First-principles data

We ran DFT (LDA) on a neutral chlorine self-interstitial (Clᵢ) in tetragonal Cs₃MnCl₅ (space group I4/mcm, #140) (simulation box of 36 atoms) and found that its net spin moment of the cell is 19 μB and its largest spin moment on one atom is 4.684 μB.

We ran DFT-PBEsol on a tin-for-phosphorus substitution (SnP) in hexagonal CaAuP (space group P6₃/mmc, #194) (1 in every 8 substituted) (remark: doubtful) and found that its net spin moment of the cell is 0.359 μB and its largest spin moment on one atom is 0.040 μB.

We ran DFT (LDA) on the (100) surface of Pt2CuGa (space group I4/mmm) (9.9 Å film) and found that its work function is 5.1 eV.

When a nanosheet of BiSbTe₂Se is calculated with r2SCAN+D3(BJ), the ionization potential is 5.5 eV.